B2NAs in C2/m by rev-vdW-DF2 -> electronic density of states near the Fermi level (within about 0.2 eV) 0.121 states/eV per atom
WP (tungsten phosphide) in F-43m, cubic by PW91 -> electronic density of states near the Fermi level (within about 0.2 eV) 1.468 states/eV per atom, average vF 3.242 10⁵ m/s, ΔE relative to the WC-type structure 964.7 meV per atom
MnFeCo3Ni3 in P-4m2, tetragonal by LDA -> electronic density of states near the Fermi level (within about 0.2 eV) 1.341 states/eV per atom, near-EF spin polarization 15.48 %, largest local spin magnetic moment μ_spin 2.405 Bohr magnetons
Ni3PSn2Cl in R3m, rhombohedral, +1% [11-20] uniaxial strain by vdW-DF-C09 -> electronic density of states near the Fermi level (within about 0.2 eV) 0.505 states/eV per atom
W2Nb3 in Fmmm, orthorhombic by PBEsol -> electronic density of states near the Fermi level (within about 0.2 eV) 0.764 states/eV per atom
FeCo6Pt in P4/mmm, tetragonal, +1.5% equibiaxial strain in (110), other strain components zero by PBE -> electronic density of states near the Fermi level (within about 0.2 eV) 1.157 states/eV per atom, near-EF spin polarization -70.76 %, largest local spin magnetic moment μ_spin 2.607 Bohr magnetons
W2Mo2Ru3Rh in Pm, monoclinic by PBE -> electronic density of states near the Fermi level (within about 0.2 eV) 0.804 states/eV per atom
LaAu3GeAl in P2/m, monoclinic by PBEsol -> electronic density of states near the Fermi level (within about 0.2 eV) 0.396 states/eV per atom